DFT results

Task: estimate the HSE06 hybrid DFT result for hexagonal GeSb4Te7 (P-3m1) (+1.6% uniaxial strain along [1-100]).
Answer: calculated smallest direct gap 0.455 eV

Task: estimate the r²SCAN+D3(BJ)-ATM result for Na2Li2SnO4 (C2/m).
Answer: calculated smallest direct gap 2.811 eV

Task: estimate the SCAN0 result for rhombohedral Al$_{2}$N$_{5}$Sc$_{3}$ (R$\bar{3}$m) (ε$_{biax}$ = +3% in the (0001) plane).
Answer: calculated smallest direct gap 4.029 eV

Task: estimate the mBEEF result for tetragonal LuNbO$_{8}$Zr$_{2}$ (I$\bar{4}$).
Answer: calculated smallest direct gap 4.071 eV

Task: estimate the r²SCAN+D3(BJ) result for La2InSbTe6 (Cm).
Answer: calculated smallest direct gap 0.976 eV

Task: estimate the DFT (PBEsol) result for cubic lithium tetraselenophosphate (P$\bar{4}$3m).
Answer: calculated smallest direct gap 2.099 eV

Q: What does DFT (PBEsol) give for CaPb2SnTe4 (P2/m) (+1.2% uniaxial strain along [001])?
A: The calculated smallest direct gap is 0.511 eV.

Q: What does DFT-LDA give for trigonal AlAs$_{2}$Ga$_{5}$P$_{4}$ (P3m1)?
A: The calculated smallest direct gap is 0.861 eV.

Task: estimate the HSE06 hybrid DFT result for monoclinic GeSi$_{3}$ (C2/m).
Answer: calculated smallest direct gap 1.405 eV

Task: estimate the HSE06 hybrid DFT result for rhombohedral Mg$_{5}$S$_{4}$Te (R3m).
Answer: calculated smallest direct gap 2.109 eV

Q: What does MVS give for smithsonite (zinc(II) carbonate) (under 3 GPa)?
A: The calculated smallest direct gap is 5.748 eV.

Q: What does rMS-RPBEl give for orthorhombic CsKS$_{2}$ (Imm2) (lattice parameters set to CsRbS$_{2}$ values)?
A: The calculated smallest direct gap is 2.499 eV.

Task: estimate the HSE06 hybrid DFT result for rhombohedral gallium(III) antimonide (R$\bar{3}$m) (uniaxial strain ∥ [0001]: -2%).
Answer: calculated smallest direct gap 0.908 eV
Measurements on unstrained GaSb (cubic, F-43m) find a band gap of 0.7 eV (300 K).

Task: estimate the DFT (PBEsol) result for rhombohedral Cd$_{3}$MgS$_{4}$ (R3m) (ε$_{biax}$ = -3% in the (10$\bar{1}$0) plane).
Answer: calculated smallest direct gap 1.289 eV

Q: What does HISS give for RbTaF6 (Fm-3m) (+1% uniaxial strain along [001])?
A: The calculated smallest direct gap is 9.883 eV.

Task: estimate the RS-DDH result for rhombohedral lanthanum(III) sulfide (R$\bar{3}$).
Answer: calculated smallest direct gap 3.989 eV
In experiments on La2S3 (γ, Th3P4-defect structure, I-43d), the optical gap is 2.9 eV.

Task: estimate the DD-r²SCANH result for Rb6OPo2 (P-3m1).
Answer: calculated smallest direct gap 2.854 eV

Q: What does HSE06+D3(BJ) give for BeTe (P-3m1)?
A: The calculated smallest direct gap is 3.369 eV.
When BeTe (F-43m) is measured, the smallest direct gap is 4.1 eV (298 K).

Q: What does HSE06 hybrid DFT give for monoclinic gallium orthovanadate (P2/c)?
A: The calculated smallest direct gap is 2.842 eV.

Q: What does HSE06 hybrid DFT give for tetragonal silver zinc phosphate (I$\bar{4}$) (ε$_{biax}$ = +0.8% in the (001) plane)?
A: The calculated smallest direct gap is 4.331 eV, the energy relative to the unstrained structure is 0.371 meV/atom and the half-trace of the in-plane stress tensor (compression negative) is 0.514 GPa.

Q: What does MGGAC give for 4H-zinc(II) sulfide (+1.6% strain along [0001], no Poisson relaxation)?
A: The calculated smallest direct gap is 3.248 eV.
In experiments on unstrained ZnS (4H, P63mc), the band gap is 3.85 eV.

Q: What does HSE06 hybrid DFT give for tetragonal ZGP (P$\bar{4}$m2)?
A: The calculated smallest direct gap is 1.158 eV.
When ZnGeP2 (chalcopyrite, I-42d) is measured, the smallest direct gap is 2.34 eV (298 K, at Gamma).

Q: What does DD-PBE0 give for trigonal Cd$_{7}$HgSe$_{8}$ (P3m1)?
A: The calculated smallest direct gap is 1.041 eV.

Task: estimate the r²SCAN+D3(BJ)-ATM result for orthorhombic hafnium dioxide (Pmn2$_{1}$) (remark: doubtful: the k-points may have missed a band edge, or a crossing of bands).
Answer: calculated smallest direct gap 4.658 eV
When HfO2 (phase not stated) is measured, the smallest direct gap is 5.9 eV.